Computed values

Q: What does r2SCAN give for germanium-I?
A: The calculated E_g is 0.37 eV.

Q: What does DD-r2SCANH with spin-orbit coupling give for ZrTaSiBO8 (space group I-4m2)?
A: The calculated E_g is 5.80 eV.